Task: estimate the r2SCAN+rVV10 result for Hf(NEtMe)4 adsorbed on bare monoclinic HfO2(-111) (undissociated, 0.76 molecules/nm²).
Answer: shortest bond from adsorbate C to surface Hf 2.88 Å, shortest bond from adsorbate Hf to surface O 2.15 Å, shortest bond from adsorbate N to surface Hf 2.30 Å, shortest bond from adsorbate H to surface Hf 2.24 Å, largest change in Hf-N bond length on adsorption 0.261 Å and largest change in C-N bond length on adsorption 0.028 Å

Q: What does rev-vdW-DF2 give for CH3NCH2/HfN(100) with mixed Hf/N termination (remark: the program warned about an electronic state)?
A: The shortest bond from adsorbate C to surface Hf is 2.36 Å, the shortest bond from adsorbate N to surface Hf is 2.04 Å, the longest C-H bond length within the adsorbate is 1.12 Å and the longest C-N bond length within the adsorbate is 1.47 Å.

Q: What does rev-vdW-DF2 give for CH3NCH2 on Si-terminated HfSi(210) (b < c < a setting)?
A: The shortest bond from adsorbate C to surface Hf is 2.41 Å, the shortest bond from adsorbate H to surface Hf is 2.30 Å, the shortest bond from adsorbate N to surface Si is 1.88 Å, the shortest bond from adsorbate N to surface Hf is 2.23 Å, the longest C-H bond length within the adsorbate is 1.13 Å and the longest C-N bond length within the adsorbate is 1.47 Å.